{"compound": "monoclinic Cd1 S1 Se1 Te2 Zn3", "space_group": "Pm", "method": "PET-MAD-S 1.6 (machine-learned potential)", "formation enthalpy [eV per atom]": -0.70}
{"compound": "MgPd3Pt2", "space_group": "P-3m1", "method": "DFT-PBEsol", "formation enthalpy [eV per atom]": -0.27}
{"compound": "trigonal Hf1 Se2 Te2 Ti1", "space_group": "P3m1", "method": "DFT (LDA)", "formation enthalpy [eV per atom]": -1.00}
{"compound": "rhombohedral C3 N1 Nb6", "space_group": "R3", "method": "OFR2", "remark": "doubtful: it includes the strain energy of another functional's geometry", "formation enthalpy [eV per atom]": -0.79}
{"compound": "rhombohedral Bi1 Mg2 O6 Y1", "space_group": "R3", "method": "DFT (LDA)", "remark": "doubtful: it includes the strain energy of another functional's geometry", "formation enthalpy [eV per atom]": -2.62}
{"compound": "triclinic Ge1 I2 Si1 Te2", "space_group": "P1̄", "method": "BEEF-vdW", "formation enthalpy [eV per atom]": -0.25}
{"compound": "orthorhombic Al4 Pd1 Ru3", "space_group": "Pmmm", "method": "DFT-r2SCAN", "formation enthalpy [eV per atom]": -0.84}
{"compound": "orthorhombic In3 Pd2 Ti1 Zr2", "space_group": "Amm2", "method": "PET-OMat-S (machine-learned potential)", "formation enthalpy [eV per atom]": -0.47}
{"compound": "TiPSe", "space_group": "Immm", "method": "optPBE-vdW", "formation enthalpy [eV per atom]": -0.96}
{"compound": "trigonal Al3 Cu1 Pd2", "space_group": "P3̄m1", "method": "DFT (LDA)", "formation enthalpy [eV per atom]": -0.70}
{"compound": "SrNaN", "space_group": "Cmcm", "method": "DFT-r2SCAN", "formation enthalpy [eV per atom]": 0.01}
{"compound": "orthorhombic Al4 Ir1 La2 Pd1", "space_group": "Amm2", "method": "r²SCAN+SOC", "remark": "doubtful: it includes the strain energy of another functional's geometry", "formation enthalpy [eV per atom]": -0.83}
{"compound": "MoRu3Si2", "space_group": "P4/mmm", "method": "rSCAN", "formation enthalpy [eV per atom]": -0.46}
{"compound": "rhombohedral Al3 Hf2 Rh1", "space_group": "R3̄m", "method": "DFT-r2SCAN", "formation enthalpy [eV per atom]": -0.75}
{"compound": "monoclinic Cu2 O2 Sn1", "space_group": "C2/c", "method": "DFT-HSE06", "remark": "doubtful: it includes the strain energy of another functional's geometry", "formation enthalpy [eV per atom]": -0.80}
{"compound": "tetragonal Ag1 B1 Ge1 O4", "space_group": "I4̄", "method": "MACE-MPA-0+D3(BJ) (machine-learned potential)", "formation enthalpy [eV per atom]": -1.70}
{"compound": "orthorhombic Au6 Ga3 Nb1 Ta2", "space_group": "Cmmm", "method": "MACE-MPA-0 (machine-learned potential)", "formation enthalpy [eV per atom]": -0.11}
{"compound": "La2Ir2Zn", "space_group": "Immm", "method": "DFT-r2SCAN", "formation enthalpy [eV per atom]": -0.72}
{"compound": "orthorhombic Ag1 Cu1", "space_group": "Amm2", "method": "MS-PBEl", "remark": "doubtful: it includes the strain energy of another functional's geometry", "formation enthalpy [eV per atom]": 0.37}
{"compound": "trigonal C4 Nb1 Si1 Zr2", "space_group": "P3m1", "method": "DFT-PBEsol", "formation enthalpy [eV per atom]": -0.01}
{"compound": "tetragonal Hf3 N4 Nb1", "space_group": "I4/mmm", "method": "DFT-PBEsol", "formation enthalpy [eV per atom]": -1.70}
{"compound": "cubic Al1 O1 Sr3", "space_group": "Pm3̄m", "method": "DFT-HSE06", "formation enthalpy [eV per atom]": -1.15}
{"compound": "tetragonal As2 Cd1 K2 Mg1", "space_group": "P4̄m2", "method": "BEEF-vdW", "formation enthalpy [eV per atom]": -0.56}
{"compound": "cubic Ir1 P1 Te1", "space_group": "P2₁3", "method": "LAK", "formation enthalpy [eV per atom]": -0.52}